## Ca1 Ga2 Ir2 (#129)
r2SCAN results
enthalpy of formation: -0.66 eV per atom

## Ba2 N3 V1 (#64)
r2SCAN results
enthalpy of formation: -1.30 eV per atom

## InSbSe (Pm)
r²SCAN+rVV10 results
enthalpy of formation: -0.41 eV per atom

## maricite-type sodium iron(II) phosphate
r²SCAN+rVV10 results
enthalpy of formation: -2.21 eV per atom